According to B1WC, Br4ClIIn2 (P1) (remark: doubtful: it includes the strain energy of another functional's geometry) has an energy of mixing from InClBr2 and InIBr2 in the Cm structure of -0.253 meV/atom.